Simulation summary

LaCoSn5 (P4/mmm) was studied in DFT (r2SCAN), where its ⟨q$_{Bader}$⟩(La) equals 1.36 e, its ⟨q$_{Bader}$⟩(Co) equals -0.27 e and its ⟨q$_{Bader}$⟩(Sn) equals -0.22 e.
Within DFT (r2SCAN), Ru$_{2}$GeSb (Pmc2$_{1}$, No. 26) is found to have a per-atom electron population of the occupied Ru(4d) states of 7.5, a centroid of the occupied Ru 4d PDOS (E$_{F}$ = 0) of -2.34 eV, a per-atom electron population of the occupied Ge(4s) states of 1.4, a centroid of the occupied Ge 4s PDOS (E$_{F}$ = 0) of -8.92 eV, a per-atom electron population of the occupied Ge(4p) states of 2.6 and a centroid of the occupied Ge 4p PDOS (E$_{F}$ = 0) of -3.63 eV.
Na2Si3P3 (C2/m) was studied in DFT (r2SCAN), where its calculated smallest direct band-gap energy E$_{g}$,dir equals 1.65 eV.
Within DFT (r2SCAN), MgPd6Au2 (C2/m) is found to have a reflectivity at 450 nm of 57 %, a reflectivity at 550 nm of 62 %, a reflectivity at 633 nm of 65 % and a reflectivity at 650 nm of 65 %.
Within DFT (r2SCAN), LiZn4As3 (R-3m) is found to have a ⟨q$_{Bader}$⟩(Li) of 0.90 e, a ⟨q$_{Bader}$⟩(Zn) of 0.58 e and a ⟨q$_{Bader}$⟩(As) of -1.07 e.
Within DFT (r2SCAN), Hf3Rh2Al3 (P-62m) is found to have a CIELAB lightness of 81, a color coordinate a* of -1, a CIE b* of 3 and a C*$_{ab}$ of 4.
Within DFT (r2SCAN), YAgS2 (P2/m) is found to have a hull distance of 13 meV atom⁻¹, an atomization energy per atom of 4.78 eV/atom and a density of 4.64 g/cc.
SrZnP (Pnma) was studied in hybrid DFT (HSE06), where its calculated band gap equals 0.00 eV.